DFT results

CdMg$_3$O$_4$ (P3m1) was studied in HSE06@PBE, where its calculated band gap equals 2.6 eV.
Within SevenNet-l3i5 (machine-learned potential), Pb$_5$CdS$_4$Se$_2$ (C2/m) is found to have a bulk modulus of 45 GPa.
TiMo$_3$S$_8$ (P$\bar{6}$m2) (biaxial ε$_∥$ = -3%, (0001) plane) was studied in GFN1-xTB (tight binding) (remark: doubtful: it relaxed to a cell whose proportions differ from the given one's by over 8%), where its energy relative to the unstrained cell equals 19.52 meV/atom and its mean in-plane stress, positive in tension equals -6.252 GPa.
Ge$_3$Si$_3$N$_8$ (C2) (under uniaxial strain of +2.4% in the [001] direction, other dimensions fixed) was studied in PBEsol, where its energy relative to the unstrained cell equals 5.979 meV/atom and its uniaxial stress, positive in tension equals 7.634 GPa.
CdSn$_3$Cu$_2$O$_6$ (P4mm) (biaxial ε$_∥$ = -1.5%, (001) plane) was studied in PBE+D3, where its density of states within about 0.4 eV of the Fermi level equals 0.228 states/eV per atom.
Sr$_2$ZrTiO$_6$ (P4mm) (in the Ba$_2$ZrTiO$_6$ lattice) was studied in HSE06, where its calculated smallest direct gap equals 4.114 eV.
Within r²SCAN, YScLa$_2$O$_6$ (P$\bar{3}$m1) (remark: doubtful) is found to have a hole mass (harmonic mean over directions) of 3.517 m_e.
In the lab, Cd (P63/mmc) shows a Poisson's ratio of 0.3 (293 K, isotropic solid). Within r²SCAN, cadmium (I4/mmm) is found to have an elastic constant C13 of 41.29 GPa, an elastic constant C33 of 141.2 GPa, an elastic constant C44 of 28.81 GPa and a Poisson's ratio (Hill average) of 0.397.
Within SCAN, KBa$_6$Sc (P$\bar{6}$m2) is found to have a density of states within about 0.2 eV of the Fermi level of 1.843 states/eV per atom.
Within PBE+D3(BJ), VSnSe$_4$ (P2/m) (under uniaxial strain of +3.6% in the [001] direction, other dimensions fixed) is found to have a magnetic moment of 0.1 μB/atom.
Zr$_2$TaMoC$_4$ (C2/m) (biaxial ε$_∥$ = -1.5%, (100) plane) was studied in r²SCAN, where its longest distance from C to its first shell of neighbours equals 2.307 Å and its strain normal to the (100) plane equals 0.941 %.
Within PBE, titanium orthosilicate (P$\bar{4}$2$_1$m) (in the GeSiO$_4$ lattice) (remark: without LO-TO splitting) is found to have a highest zone-center phonon of 890 cm-1.
Within LDA, PbSrZr2O6 (P4/mmm) is found to have a formation energy of -3.2 eV/atom.
Experimentally, TiN (Fm-3m) at ambient pressure has a = 4.242 Å (X-ray diffraction) and a density of 5.43 g/cm³ (theoretical (fully dense) value). titanium nitride (Fm$\bar{3}$m) (at 9 gigapascals) was studied in PBEsol, where its lattice constant a equals 4.165 Å, its density equals 5.687 g/cm³ and its mean distance to the nearest neighbour equals 2.083 Å.
Within PBE, a sheet of Mo3S4Se2 is found to have a calculated smallest direct gap of 1.790 eV.
Within PBEsol, MnFe$_2$Co$_4$Ni$_5$ (Pmmm) (at 12 gigapascals) is found to have a lattice constant a of 3.431 Å, a lattice constant b of 3.442 Å, a lattice constant c of 10.19 Å, a density of 9.596 g/cm³, a mean distance to the nearest neighbour of 2.411 Å and a shortest distance from Ni to its first shell of neighbours of 2.412 Å.
Pb2BiNbO6 (P4/mmm) was studied in PBE, where its volume equals 16 Å³/atom.
Within PBEsol, Ag2IBr (Amm2) is found to have a volume of 26 Å³/atom.
GaAl$_6$N$_7$ (R3m) (biaxial ε$_∥$ = -1%, (0001) plane) was studied in PBEsol, where its electron effective mass equals 0.38 m_e.
Ti$_3$WCo$_8$ (R3m) was studied in PBE (remark: doubtful: it includes the strain energy of another functional's geometry), where its formation energy equals -0.1 eV/atom.
Within PET-OMat-S+D3(BJ) (machine-learned potential), SrGaGeH (P3m1) (+1% biaxial strain in the (10-10) plane) (remark: without LO-TO splitting) is found to have a highest zone-center phonon of 1142 cm-1.
Within PBEsol, Mg3ZnSe4 (P-6m2) is found to have a volume of 24 Å³/atom.
Within optB88-vdW, C15 TiCo2 (Fd-3m) (+1.5% uniaxial strain along [001]) is found to have a density of states at the Fermi level of 1.448 states/eV per atom.
Pt$_2$NBr (P$\bar{4}$m2) (in the Pt$_2$NI lattice) was studied in PBEsol (remark: doubtful), where its density of states within about 0.2 eV of the Fermi level equals 0.429 states/eV per atom.
MnFe$_2$Pt$_2$Ni$_7$ (Pmm2) was studied in r²SCAN (remark: doubtful: it includes the strain energy of another functional's geometry), where its formation energy equals -0.2 eV/atom.
Ce$_3$Ga (Pm$\bar{3}$m) (in the Ce$_3$Al lattice) was studied in LDA, where its mean distance to the nearest neighbour equals 3.192 Å and its mean distance from the Ga site to its 12 nearest neighbours equals 3.192 Å.
Within SevenNet-l3i5 (machine-learned potential), BaSrZr2O6 (Amm2) is found to have a lowest optical phonon at the zone centre (negative if imaginary) of -35.72 cm⁻¹.
CoAgCu$_2$ (Pmm2) (-1.6% uniaxial strain parallel to [001]) was studied in LDA, where its density of states within about 0.2 eV of the Fermi level equals 0.915 states/eV per atom, its mean Fermi velocity equals 2.850 10⁵ m/s, its spin polarisation near the Fermi level equals -60.67 % and its largest spin moment on one atom equals 1.413 μB.
NiAuSn8 (C222) was studied in PBEsol, where its lattice constant a equals 6.398 Å, its lattice constant b equals 11.42 Å, its lattice constant c equals 6.426 Å, its density equals 8.522 g/cm³ and its mean distance to the nearest neighbour equals 2.713 Å.
Within PBEsol, PdPb$_4$ (Ccce) (-1% uniaxial strain parallel to [010]) is found to have a volume of 27 Å³/atom.
YBaPI$_2$ (P$\bar{6}$m2) (at 6 gigapascals) was studied in LDA (remark: doubtful: the gap is so narrow that the bands may be crossed or inverted), where its calculated smallest direct gap equals 0.327 eV.
Within PBE, an ultrathin sheet of B$_2$PN is found to have an ionization potential of 4.9 eV.